Calculated properties

| crystal | case | functional | remark | lowest Hirshfeld spin population on one methoxo ligand | highest Hirshfeld spin population on one methoxo ligand |
|---|---|---|---|---|---|
| gaseous Hf(NiPr2)(OMe)3⁻ | doublet, anion of: (diisopropylamido)trimethoxohafnium | ωB97X-D3(BJ) | the ion is at best metastable | 0.02 | 0.11 |